At the HSE06 level, an AgCu9(100) slab (space group C2/m) (film thickness 4.0 Å) (remark: doubtful) shows a density of states within about 0.2 eV of the Fermi level of 0.314 states/eV per atom.

According to HSE06, In3AlAs4 (space group P3m1) has a calculated widest gap near the Fermi level of 0.848 eV and a calculated gap between filled and empty levels of 0.848 eV.

At the r2SCAN+SOC level, a vanadium-for-Hf substitution in HfTiNi2Ge4 (space group P4mm) (1-in-4 replacement) (remark: doubtful: it includes the strain energy of another functional's geometry) shows a substitution energy of 1.5 eV.

At the WC level, a Ba-for-Rb substitution (BaRb) (6-fold site) in Rb3RhH6 (space group Fm-3m) (1-in-12 replacement) (remark: doubtful) shows a net spin moment of the cell of 0.327 μB and a largest spin moment on one atom of 0.058 μB.

At the HSE06 level, a neutral Ag vacancy (VAg) in Au7Ag2 (space group P-31m) (27-atom cell, Au-rich growth conditions) (remark: doubtful: it includes the strain energy of another functional's geometry) shows a defect formation energy of 0.7 eV.

At the PBEsol level, a LuVO3 perovskite(001) slab (film thickness 7.7 Å) shows a density of states within about 0.2 eV of the Fermi level of 0.417 states/eV per atom, a spin polarisation near the Fermi level of 99.97 % and a largest spin moment on one atom of 1.556 μB.

At the optB86b-vdW level, a LaCo2As2(101) slab (space group I4/mmm) (film thickness 7.5 Å) (remark: doubtful: it includes the strain energy of another functional's geometry) shows a surface energy of 1.2 J/m2.

According to vdW-DF2, Zr2Ta2WC5 (space group Cm) has a density of states within about 0.4 eV of the Fermi level of 0.306 states/eV per atom.